Simulation summary

formula & symmetry & case & method & remark & electron affinity [eV] & measured \\
\hline
cubic LiI(110) surface & - & film 8.4 angstroms in thickness & DFT (LDA) & - & 2.45 & LiI (Fm-3m): electron affinity 1.4 eV \\
InAlO3 & P63/mmc & (10-10) surface, 11.3 Å film & DFT-HSE06 & - & 3.78 & - \\
Be1 S2 Se1 Zn2(010) surface & Imm2, no. 44 & film 11.1 angstroms in thickness & revPBE+D3(BJ) & - & 2.94 & - \\
wolframite-type InTaO$_4$(001) surface & - & film 10.3 angstroms in thickness & DFT-r2SCAN & - & 3.69 & - \\
BN & P-6m2 & sheet, 2 layers & r²SCAN+rVV10 & doubtful & 1.02 & BN (cubic, F-43m): electron affinity -0.3 eV \\
chalcopyrite CuInSe$_2$(110) surface & I$\bar{4}$2d, no. 122 & film 8.2 angstroms in thickness & PBEsol+D3(BJ) & - & 4.39 & CuInSe2 (chalcopyrite, I-42d): electron affinity 4.6 eV (300 K) \\
Al1 Ga3 N4(010) surface & Cm, no. 8 & film 4.8 angstroms in thickness & HSE06@PBE & - & 3.83 & - \\
4H-SiC(10$\bar{1}$0) surface & - & 10.7-Å-thick slab passivated with hydrogen & DFT-HSE06 & - & 1.99 & - \\